monoclinic hafnium oxide (P2<sub>1</sub>/c), W<sub>Hf</sub>, charge state +2 by r²SCAN => Bader charge of Hf (one atom 3.6 Å from the defect's centre) 2.66 e, Bader charge of O (one atom 3.6 Å from the defect's centre) -1.29 e, Bader charge of Hf (one atom 3.9 Å from the defect's centre) 2.67 e